DFT results

Calculations on La on Hf's site next to Nb on Hf's site in monoclinic HfO2 in P21/c (charge -1, spin 1/2, about C1 symmetry, nucleus: Nb with 7 O at 1.97 to 2.27 Å, part of the defect and with the most spin) with DD-PBE0 on HSE06 geometries (remark: not checked against measurements) yield an eQV_zz/h of the ⁹³Nb nucleus of -115 MHz.
Calculations on the H-S pair (interstitial H and S on Ru's site) in Ru in P63/mmc (96-site supercell, 4.29 Å apart, sharing 1 host neighbour, H beside 6 Ru) with DFT-r2SCAN (remark: not checked against measurements) yield an Eb (positive if bound) of -0.003 eV.
Calculations on the product complex of the gas-phase protolysis Cu(P(CH3)3)Cp + N2H4 → Cu(P(CH3)3)(NH2NH) + CpH (singlet) with r2SCAN-D4//ωB97X-D3(BJ) (remark: not checked against measurements) yield an enthalpy change from the free reactants at 298 K of 46.2 kJ/mol.
Calculations on the reaction O-H* + GaCl3 → O-GaCl2* + HCl (first ligand exchange) on hydroxylated bixbyite In2O3(111) with 3.4 bridging OH/nm² (1.78 nm² surface cell) with ωB97M-V//r2SCAN+rVV10 (remark: not checked against measurements) yield an adsorption energy prior to reaction, negative for binding of -2.73 eV.
Calculations on the aqueous cleavage of the Zr-O bond of Zr(OH)3-OZr(OH)3 (a cluster model of ZrO2) by OH⁻ (1 further explicit water, etchant at 1 mol/L, hydrolysis) with ωB97M-V/SMD//B3LYP-D4 (remark: this method missed its lab check; the metal has fewer neighbors than in many solids, so may react far more easily than its film; the metal may hold too few waters; with so few waters the barrier may be far off; ωB97M-V's barriers on metals are below measured ones; forms with a further bridge, which can be much lower, were left out) yield a Gibbs energy of activation at 25 °C taken as the largest increase from the reactants or any preceding minimum of 56.5 kJ/mol and a decadic logarithm of the Eyring–Polanyi rate per bond in s⁻¹ at 25 °C with etchant at 1 mol dm⁻³ of 2.9.
Calculations on Mn at the Ta position in Ta2AlC in P6_3/mmc with optB86b-vdW on r2SCAN geometries yield a μ(Mn) of 2.52 μB.
With RPBE//rev-vdW-DF2, we obtain for SiBr3N(CH3)2* dissociation into N(CH3)2* + SiBr3* on the silicon-terminated (210) surface of HfSi (b < c < a setting) (remark: the path may rise further; a lower path, on which other bonds change too, may exist; only an estimate, as no saddle converged; the reactant is unbound in this method, so this means little) a reaction barrier measured from the adsorbed reactant of 0.82 eV.
With r2SCAN+rVV10 with HSE06 band edges, we obtain for Zn in an interstitial position in Bi3SbTe6 in R-3m (ordered compound, μi set to the pure elements) (remark: a lower state may be missing; not checked against measurements) a formation energy with the Fermi level at midgap of 0.10 eV and a ground-state defect charge for EF − EV = Eg/2 of 2 e.
Calculations on GaSb (gallium antimonide) in F-43m (compression ∥ [111], all other σij = 0) with DFT-r2SCAN yield a transverse strain perpendicular to the loading direction and to [1-10] at 0.8% compressive strain of 0.1 %, a transverse strain perpendicular to the loading direction and to [1-10] at 2% compressive strain of 0.4 %, a transverse strain perpendicular to the loading direction and to [1-10] at 4% compressive strain of 0.8 %, a transverse strain perpendicular to the loading direction and to [1-10] at 6% compressive strain of 1.3 %, a transverse strain perpendicular to the loading direction and to [1-10] at 8% compressive strain of 1.9 % and a transverse strain perpendicular to the loading direction and to [1-10] at 10% compressive strain of 2.5 %.
Calculations on an O atom (bonded to 3 In and 1 Ga; 3.74 Å from the defect) at interstitial H (charge -1; as H on metal; nearest metals Ga at 1.6 Å, Ga at 2.9 Å, In at 2.9 Å, In at 3.0 Å and Ga at 3.2 Å) in amorphous In-Ga oxide (In:Ga = 3:1) with HSE06 on r2SCAN geometries (remark: such values missed their lab check; a learned potential made the glass; usually not the lowest form at this charge; the sign means little, as η is near 1) yield a C_Q(¹⁷O) of -1.63 MHz.
Calculations on Cl at the O position neighboring Mg at the Zr position in monoclinic zirconia (charge -2, spin 1/2, on the O site with 3 Zr at a mean 2.09 Å, about C1 symmetry, nucleus: Mg with 5 O at 1.97 to 2.25 Å and 1 Cl at 2.35 Å, part of the defect, 4.63 Å from the atom with the most spin) with DFT-HSE06 yield a ²⁵Mg quadrupolar coupling constant CQ of -5.50 MHz, an electric field gradient asymmetry parameter of 0.85 and a N↑ − N↓ in the atom's Voronoi cell of 0.000 electrons.
With DFT-PBEsol, we obtain for the band of the C-C stretch of CH3 bonded to C (mixed with the rock of CH3 bonded to C; the higher in wavenumber of 2 such; 2 modes per cell) at the reacting site after the step O-H* + SiMe3(NEt2) → O-SiMe2(NEt2)* + CH4 on amorphous SiO2 with 4.1 OH per nm² (1.5 nm² cell) (remark: one small patch, and a learned potential made the glass; the product may have lower forms) an average bond length for the stretching mode of 1.520 Å.
With r2SCAN+rVV10, we obtain for Ca+Sn co-substituted AlN in the zinc blende structure (cation site fractions: Ca 16.7%, Sn 16.7%) (cell and ions relaxed to zero stress, single Al32Ca8Sn8N48 SQS cell) an ECN of Al of 3.9, an average bond length of Al of 1.908 Å, an ECN of Sn of 4.0, an average bond length of Sn of 2.069 Å, an ECN of Ca of 4.0 and an average bond length of Ca of 2.265 Å.
With harmonic transition-state theory on RPBE//rev-vdW-DF2, we obtain for the surface reaction SiHCl3_ad → SiCl3_ad + H_ad on Si-terminated TaSi2(10-12) in the presence of 6.5 coadsorbed I per nm² (surface cell area 1.53 nm²) (remark: the surface itself rearranges; an adsorbed state may be short-lived; the barrier may be too high, as the path starts above the reactants' lowest state; the layer rearranges into a higher form than its reference, and a lower one may exist; the search may have missed a lower arrangement of the layer; may be too fast, as any rise to the separated fragments isn't counted; the reactant is unbound in this method, so this means little) a decadic logarithm of the forward rate coefficient in s⁻¹ at 200 °C of -33.1, a decadic logarithm of the forward rate coefficient in s⁻¹ at 300 °C of -25.3 and a decadic logarithm of the forward rate coefficient in s⁻¹ at 400 °C of -19.8.
With optB88-vdW//rev-vdW-DF2, we obtain for the reaction AlH(CH3)2* → AlH(CH3)* + CH3* on Al-terminated RuAl(100) precovered with 3.1 (Cp) per nm² (surface cell area 1.61 nm²) (remark: the same calculation in rev-vdW-DF2 missed its lab check on clean surfaces' barriers; no saddle, and the path may rise further) a maximum energy along the proposed path relative to the separately adsorbed products of 0.60 eV.
With B3LYP-D4/C-PCM, we obtain for the second transition state in the aqueous cleavage of the Al-O bond of Al(OH)2(H2O)-OAl(OH)2(H2O) (a cluster model of Al2O3) by acetic acid (3 further explicit waters, etchant at 1 mol/L, a path on which the metal first binds the new group; at this point: Al-O breaks) an imag. freq. (abs. value) of 104 cm⁻¹.